With r2SCAN, we obtain for Zn$_{8}$Au$_{2}$Zr in Immm an E$_{form}$ of -0.17 eV per atom. Calculations on Na$_{2}$CoV$_{2}$O$_{4}$F$_{6}$·2H$_{2}$O in P2$_{1}$/c with r²SCAN+U yield a b-axis hole effective mass of 3.0 m₀ and an effective hole mass parallel to a of 40 m₀. With r2SCAN, we obtain for Zn$_{2}$Ni$_{5}$Ce$_{2}$ in R-3m an absorptive part of the interband relative permittivity at 0.5 eV of 94, an absorptive part of the interband relative permittivity at 0.75 eV of 59, an absorptive part of the interband relative permittivity at 1 eV of 55, an absorptive part of the interband relative permittivity at 1.25 eV of 46, an absorptive part of the interband relative permittivity at 1.5 eV of 35 and an absorptive part of the interband relative permittivity at 2 eV of 25. With r2SCAN, we obtain for Zr$_{2}$Hf$_{6}$N in Fm-3m an E$_{form}$ of -0.39 eV per atom. With r2SCAN, we obtain for Ga$_{3}$ZnIr$_{4}$La$_{2}$ in P-4m2 a cell volume per atom of 18.8 Å^3/atom. With r2SCAN, we obtain for MgPd4Bi in C2/m a reflectance at a wavelength of 450 nm of 51 %, a reflectance at a wavelength of 550 nm of 58 %, a reflectance at a wavelength of 633 nm of 61 % and a reflectance at a wavelength of 650 nm of 62 %. With r2SCAN, we obtain for Ca5AgZn2 in I4/mcm an unscreened Drude ħω_p of 3.12 eV, a smallest principal value of unscreened ħω_p of 2.93 eV, a lowest volume plasmon energy E$_{p}$ of 10.27 eV, a −Re(ε)/Im(ε) at a wavelength of 633 nm of 1.5, a solar absorptance of an opaque sample of 25 % and a visible light transmission (VLT) through a 10 nm film of 49 %. With HSE06, we obtain for AgSe$_{2}$O$_{5}$ in Pbcn a calculated E$_{g}$^dir of 1.62 eV. Calculations on CaAg3Ga2 in Cmmm with r2SCAN yield a first-neighbor distance r(Ga–Ga) of 2.66 angstrom, a NN Ag–Ga separation of 2.72 angstrom and a NN Ca–Ag separation of 3.13 angstrom. With r²SCAN+rVV10, we obtain for K3La2ThS6 in C2/m a DOS(E$_{F}$) of 0.40 per eV per atom. Calculations on C$_{16}$H$_{6}$AuCuF$_{10}$N$_{2}$ in P1 with r²SCAN+rVV10 yield a dE_g/dP of -194 meV/GPa, a calculated ∂E$_{g}$/∂(ln V) of 2.64 eV, a calculated direct-gap volume deformation potential a$_{V}$ of 2.64 eV and a bulk modulus under hydrostatic loading of 13.6 GPa. With r²SCAN+rVV10, we obtain for Rb$_{4}$HBr$_{2}$Cl in P2/m a m$_{e}$* along b of 0.64 m₀, an electron mass 10° off the [101] direction of 1.9 m₀ and an electron mass 10° off the [10−1] direction of 3.6 m₀. Calculations on orthorhombic Sr₂GaZrS₅ in Cmc2₁, orthorhombic with HSE06 yield a calculated energy band gap of 0.00 eV. Calculations on VCa$_{2}$BaF$_{8}$ in P2/m with r²SCAN+U yield a shear modulus of 26.6 GPa, a Young's modulus (Y) of 70.5 GPa, a Poisson coefficient of 0.33, a ρ of 3.99 g/cm^3, a bulk modulus under hydrostatic loading of 62.4 GPa and an A$_{U}$ of 1.5. Calculations on Y4Rh2Au in R-3m with r2SCAN yield a worst-axis resistivity scaling figure of merit ρ$_{0}$ × λ of 17.7 ×10⁻¹⁶ Ω m². With r²SCAN+rVV10, we obtain for BeMg$_{2}$Cl$_{6}$ in C2/c an E$_{form}$ of -1.96 eV per atom.